{"formula": "Si2Te3", "sg": "P-31m", "xc": "sX-LDA", "density of states within about 0.4 eV of the Fermi energy [states/eV per atom]": 0.288}
{"formula": "In2AlN3", "sg": "P3m1, trigonal", "xc": "vdW-DF-cx", "mean atomic volume [Å^3/atom]": 14.1}
{"formula": "YLiAu4", "sg": "R3m, rhombohedral", "case": "using the YPdAu4 cell parameters", "xc": "WC", "density of states within about 0.2 eV of the Fermi energy [states/eV per atom]": 0.430}
{"formula": "TiNiAl2", "sg": "P4/mmm, tetragonal", "xc": "r2SCAN", "ΔHf [eV/atom]": -0.59}
{"formula": "Cu3AuSb8", "sg": "C2/m, monoclinic", "xc": "r2SCAN", "calculated density [g/cc]": 7.870, "mean nearest-neighbour (NN) spacing [Å]": 2.654, "a-axis length [Å]": 10.65, "b-axis length [Å]": 8.228, "lattice constant c [Å]": 8.426, "angle β between the conventional lattice vectors a and c [°]": 128.9}
{"formula": "Hg8SSe7", "sg": "P3m1", "xc": "Stillinger-Weber (force field)", "C44 [GPa]": 17.51, "ν_VRH": 0.338, "polycrystalline longitudinal elastic wave velocity vl [km/s]": 3.113, "polycrystalline transverse sound velocity [km/s]": 1.539, "Debye temperature from elastic wave velocities [K]": 169.9}
{"formula": "rock-salt CaTe", "sg": "Fm-3m", "xc": "r2SCAN", "maximum zone-centre vibrational frequency of the computational cell [cm^-1]": 167.3}
{"formula": "ZrMoN2", "sg": "Pmmn", "case": "on the lattice of ZrTiN2", "xc": "HISS+SOC", "calculated bandgap energy [eV]": 0.00}
{"formula": "MgPt5", "sg": "Cmmm", "case": "+0.75% uniaxial strain along [100]", "xc": "PBEsol", "lowest ω_opt(Γ) (< 0 if imaginary) [cm^-1]": 93.66}
{"formula": "gallium antimonate (GaSbO4)", "sg": "F-43m, cubic", "xc": "HSE06", "calculated bandgap energy [eV]": 3.93}
{"formula": "Cd2AlBiO6", "sg": "R3", "xc": "vdW-DF-cx", "remark": "without LO-TO splitting", "highest Γ-point phonon frequency [cm^-1]": 614}
{"formula": "MoNi2", "sg": "P6/mmm", "xc": "r2SCAN", "a-axis length [Å]": 4.069, "lattice constant c [Å]": 2.507, "calculated density [g/cc]": 9.853, "mean nearest-neighbour (NN) spacing [Å]": 2.402}
{"formula": "Ta5Rh", "sg": "P4/mmm", "case": "-1% biaxial strain in the (001) plane", "xc": "PBEsol", "lowest ω_opt(Γ) (< 0 if imaginary) [cm^-1]": 75.58}
{"formula": "MgPb2SnSe4", "sg": "C2/m", "case": "at 3 GPa", "xc": "PET-OMat-S (machine-learned potential)", "remark": "without LO-TO splitting", "highest Γ-point phonon frequency [cm^-1]": 207}
{"formula": "La2Ge2Se", "sg": "R-3m, rhombohedral", "xc": "LDA", "mean atomic volume [Å^3/atom]": 24.4}
{"formula": "K2HgSnSe4", "sg": "I-42m, tetragonal", "case": "under 2 GPa", "xc": "HSE06", "calculated bandgap energy [eV]": 2.37, "observed": "K2HgSnSe4 (tetragonal) at ambient pressure: band gap = 2.01 eV"}